Computed values

| crystal | space group | theory | result |
|---|---|---|---|
| monoclinic barium tungsten oxide (BaWO<sub>4</sub>) | P2<sub>1</sub>/m, #11 | r2SCAN meta-GGA | electron effective mass along [010] 0.51 m0; m<sub>e</sub>* at 18° from the ab-plane normal 1.6 m0; conduction-band effective mass at 18° from the a axis 6.7 m0 |
| orthorhombic Pd<sub>2</sub>CsCl<sub>5</sub> | Pnma, #62 | r2SCAN+rVV10 | energy spacing of the two uppermost valence bands 0.00 eV |
| monoclinic C<sub>10</sub>H<sub>13</sub>ClN<sub>4</sub>O | Cc, #9 | HSE06 hybrid DFT | calculated lowest direct bandgap 4.06 eV; calculated band gap with SOC 4.02 eV |
| BaCa4Se5 | C2/m | r2SCAN+rVV10 | bulk-to-shear modulus ratio 1.54; speed of sound (longitudinal) 4.73 km s⁻¹; shear wave velocity 2.79 km s⁻¹; mean sound speed 3.09 km s⁻¹; Θ<sub>D</sub> 304 K; minimal lattice thermal conductivity (k<sub>min</sub>) 0.63 W/(m K) |